Computed values

BEEF-vdW predicts that VWS4 in No. 51 has a mean density of states in a window of roughly ±0.4 eV centred on E_F of 0.511 states/eV per atom. rev-vdW-DF2 gives a zirconium substitutional on tantalum in MoW4Ta in No. 11 (1 out of 4) a mean density of states in a window of roughly ±0.4 eV centred on E_F of 0.439 states/eV per atom. DFT-PBEsol gives Zr3Nb2CN4 in Cm a mean density of states in a window of roughly ±0.4 eV centred on E_F of 0.345 states/eV per atom. DFT-PBEsol predicts that an aluminum substitutional on indium in InPt4Sr in No. 216 (1 out of 4) has a mean density of states in a window of roughly ±0.4 eV centred on E_F of 0.448 states/eV per atom. DFT-PBEsol gives Zn3PtLa4 in No. 123 a mean density of states in a window of roughly ±0.4 eV centred on E_F of 0.887 states/eV per atom. DFT-PBEsol predicts that an indium substitutional on aluminum in B2 cobalt aluminide in No. 221 (1 out of 16) has a mean density of states in a window of roughly ±0.4 eV centred on E_F of 0.523 states/eV per atom. DFT-HSE06 gives Ca2Rh4AlSi3 in C222 a mean density of states in a window of roughly ±0.4 eV centred on E_F of 0.343 states/eV per atom. TM predicts that TiHf5C6 in No. 164 has a mean density of states in a window of roughly ±0.4 eV centred on E_F of 0.148 states/eV per atom. DFT-PBEsol predicts that a neutral nitrogen vacancy (site 2 of 2) in AuZr4N3 in No. 194 (48 atoms/cell) has a mean density of states in a window of roughly ±0.4 eV centred on E_F of 0.458 states/eV per atom. PBEsol+D3 predicts that Sr2Cu3O5 in Cmmm has a mean density of states in a window of roughly ±0.4 eV centred on E_F of 0.276 states/eV per atom. DFT (LDA) predicts that a neutral nitrogen vacancy (site 3 of 4) in Ga3N2As in No. 156 (36 atoms/cell) has a mean density of states in a window of roughly ±0.4 eV centred on E_F of 0.164 states/eV per atom. optB88-vdW predicts that a neutral zinc vacancy in AlZn2AgSc4 in No. 166 (32 atoms/cell) has a mean density of states in a window of roughly ±0.4 eV centred on E_F of 0.910 states/eV per atom. DFT-HSE06 predicts that Mo2Ta4ZrHfC6 in No. 6 has a mean density of states in a window of roughly ±0.4 eV centred on E_F of 0.169 states/eV per atom and a ΔE_mix vs. R3m HfTa2MoC3 and R3m ZrTa2MoC3 of 0.285 meV per atom. DFT-PBEsol gives a neutral lanthanum vacancy (16-fold site) in Zn2Pd5La2 in No. 123 (36 atoms/cell) a mean density of states in a window of roughly ±0.4 eV centred on E_F of 0.367 states/eV per atom. DFT-HSE06 predicts that a scandium substitutional on niobium (site 2 of 3) in WNb3S8 in No. 8 (1 out of 9) has a mean density of states in a window of roughly ±0.4 eV centred on E_F of 0.426 states/eV per atom. GFN1-xTB (tight binding) gives Hf substituting for Nb in 2H-NbSe2 in P63/mmc (1 in 8) (remark: doubtful: it relaxed to a cell whose proportions differ from the given one's by over 8%) a mean density of states in a window of roughly ±0.4 eV centred on E_F of 1.012 states/eV per atom. SG4 gives IrCo3Ce2B4C2 in No. 21 a mean density of states in a window of roughly ±0.4 eV centred on E_F of 0.893 states/eV per atom and a ΔE_mix vs. I4/mmm CeIr2B2C and I4/mmm CeCo2B2C of -3.227 meV per atom. optPBE-vdW predicts that a cerium substitutional on lanthanum in Co2La in No. 191 (1 out of 8) (remark: doubtful) has a mean density of states in a window of roughly ±0.4 eV centred on E_F of 1.311 states/eV per atom, a spin polarization around the Fermi energy of -49.81 %, a net magnetic moment of the simulation cell (spin only) of 8.798 Bohr magnetons and a maximum spin magnetic moment on a single atom of 0.703 Bohr magnetons. AM05 predicts that In3PtMg12 in No. 123 has a mean density of states in a window of roughly ±0.4 eV centred on E_F of 0.413 states/eV per atom. DFT-r2SCAN predicts that Ta2Ru3 in I4/mmm has a mean density of states in a window of roughly ±0.4 eV centred on E_F of 0.620 states/eV per atom. DFT-PBEsol predicts that a neutral Cu vacancy in CuIn2Sn2 in C2/c (30-atom cell) has a mean density of states in a window of roughly ±0.4 eV centred on E_F of 0.441 states/eV per atom. DFT-HSE06 gives CoNbHfSi2 in No. 12 a mean density of states in a window of roughly ±0.4 eV centred on E_F of 0.371 states/eV per atom. DFT-PBEsol predicts that Cu substituting for Ni in Ni2GaO4 in I41/amd (1 in 8) (remark: doubtful) has a mean density of states in a window of roughly ±0.4 eV centred on E_F of 0.484 states/eV per atom, a spin polarization around the Fermi energy of 84.23 %, a net magnetic moment of the simulation cell (spin only) of 9 Bohr magnetons and a maximum spin magnetic moment on a single atom of 1.205 Bohr magnetons. MS-B86bl predicts that a neutral iridium-on-copper antisite defect in AlCuIrMg in No. 216 (32 atoms/cell) has a mean density of states in a window of roughly ±0.4 eV centred on E_F of 0.369 states/eV per atom.